orthorhombic silver tungsten oxide (Ag2WO4) in Pnn2, No. 34 by r2SCAN0 (remark: the highest polar mode's) => zone-centre transverse optical phonon frequency 917 1/cm
aluminum arsenide (AlAs) by BLYP => zone-centre transverse optical phonon frequency 333 1/cm [lab value: zone-centre TO phonon = 362 cm⁻¹ (zincblende, 298 K)]
cubic perovskite RbCoF3 by r2SCAN+rVV10 (remark: the highest polar mode's) => zone-centre transverse optical phonon frequency 403 1/cm
fluorite-type SrCl2 in Fm-3m by PBE0 => zone-centre transverse optical phonon frequency 133 1/cm [lab value: zone-centre TO phonon = 148 cm⁻¹ (fluorite, 298 K)]
alpha-CsCl by DFT (LDA) => zone-centre transverse optical phonon frequency 111 1/cm [lab value: zone-centre TO phonon = 99 cm⁻¹ (infrared reflectivity oscillator fit)]
tetragonal spinel ZnMn2O4 by DFT (r2SCAN) (remark: the highest polar mode's) => zone-centre transverse optical phonon frequency 613 1/cm
orthorhombic Al2W3O12 by r2SCAN+D3 (remark: D3 may have made this false; the highest polar mode's) => zone-centre transverse optical phonon frequency 1063 1/cm
rock-salt EuS in Fm-3m, No. 225 by vdW-DF2 => zone-centre transverse optical phonon frequency 176 1/cm [lab value: zone-centre TO phonon = 178.4 cm⁻¹ (cubic, IR measurement)]
parascandolaite (KMgF3) by hybrid DFT (HSE06) (remark: the highest polar mode's) => zone-centre transverse optical phonon frequency 443 1/cm
zinc selenide (ZnSe) by OFR2 => zone-centre transverse optical phonon frequency 209 1/cm [lab value: zone-centre TO phonon = 206 cm⁻¹ (cubic)]
wurtzite GaN in P63mc by HSEsol (remark: the highest polar mode's) => zone-centre transverse optical phonon frequency 573 1/cm [lab value: zone-centre TO phonon = 531 cm⁻¹ (wurtzite, 300 K, A1, Raman scattering)]
fluorite-type SrF2 by revPBE+D3 => zone-centre transverse optical phonon frequency 196 1/cm [lab value: zone-centre TO phonon = 217 cm⁻¹ (fluorite)]
NaCl-type BaO by revTPSS => zone-centre transverse optical phonon frequency 91.4 1/cm [lab value: zone-centre TO phonon = 146 cm⁻¹]
gallium arsenide (GaAs) by optB86b-vdW => zone-centre transverse optical phonon frequency 257 1/cm [lab value: zone-centre TO phonon = 268.2 cm⁻¹ (zincblende, 296 K, infrared reflection or Raman)]
K2SO4 in Pnma by DFT (r2SCAN) (remark: the highest polar mode's) => zone-centre transverse optical phonon frequency 1163 1/cm
rock-salt CaS by DFT (r2SCAN) => zone-centre transverse optical phonon frequency 228 1/cm [lab value: zone-centre TO phonon = 229 cm⁻¹]
LiF in Fm-3m by revPBE+D3 => zone-centre transverse optical phonon frequency 318 1/cm [lab value: zone-centre TO phonon = 305 cm⁻¹ (rock-salt, far-IR reflectance)]
cubic Mg2Si by r2SCAN+D4 => zone-centre transverse optical phonon frequency 289 1/cm [lab value: zone-centre TO phonon = 267 cm⁻¹ (fluorite, infrared-active F1u mode)]
La2Hf2O7 pyrochlore by B3LYP (remark: the highest polar mode's) => zone-centre transverse optical phonon frequency 487 1/cm
wurtzite InN in P63mc by HSEsol (remark: the highest polar mode's) => zone-centre transverse optical phonon frequency 489 1/cm [lab value: zone-centre TO phonon = 476 cm⁻¹ (wurtzite, 300 K, E1, Raman scattering)]
fluorite CaF2 by r2SCAN0 => zone-centre transverse optical phonon frequency 271 1/cm [lab value: zone-centre TO phonon = 257 cm⁻¹ (fluorite, F1u mode, infrared)]
scheelite-type PbMoO4 by B3LYP (remark: the highest polar mode's) => zone-centre transverse optical phonon frequency 767 1/cm
zinc-blende BAs by vdW-DF3-opt2 => zone-centre transverse optical phonon frequency 681 1/cm [lab value: zone-centre TO phonon = 695 cm⁻¹ (zinc blende, Raman scattering)]
rutile-type ZnF2 by r2SCAN+D3 (remark: the highest polar mode's) => zone-centre transverse optical phonon frequency 397 1/cm